Simulation summary

amorphous InGaZnO4 of low density (5.24 g/cm³), O atom (bonded to 1 In and 2 Ga; 3.89 Å from the defect) at an O vacancy (charge 0; the missing O was bonded to 2 In and 1 Zn; nearest metals In at 1.8 Å, Zn at 2.1 Å, In at 2.5 Å, Ga at 3.1 Å and Ga at 3.6 Å) | LAK on r2SCAN geometries (remark: such values missed their lab check; a learned potential made the glass; the sign means little, as η is near 1) | C_Q(¹⁷O): -5.07 MHz